Simulation summary

HfTaNbC3 (space group P3m1) by DFT (r2SCAN) (remark: doubtful: it includes the strain energy of another functional's geometry) → formation energy -0.9 eV per atom
SnGe<sub>2</sub>Si (space group Cm) by vdW-DF-C09 → formation energy 0.1 eV per atom
BaNbO3 (space group P63/mmc) by DFT-PBE (remark: doubtful: it includes the strain energy of another functional's geometry) → formation energy -2.7 eV per atom
MoSn<sub>2</sub>S<sub>6</sub> (space group R-3), ultrathin sheet, 1L by DFT (LDA) → formation energy -0.5 eV per atom
Na<sub>2</sub>LiGaAs<sub>2</sub> (space group Cmce) by DFT-PBE → formation energy -0.6 eV per atom
CsKSe (space group F-43m) by DFT-PBEsol → formation energy -1.1 eV per atom
Ba<sub>2</sub>ZrMnO<sub>6</sub> (space group P4/mmm) by PW91 (remark: not the ground state; doubtful: it includes the strain energy of another functional's geometry) → formation energy -2.9 eV per atom
SnSSe (space group C2/m) by DFT-PBEsol (remark: doubtful: it includes the strain energy of another functional's geometry) → formation energy -0.4 eV per atom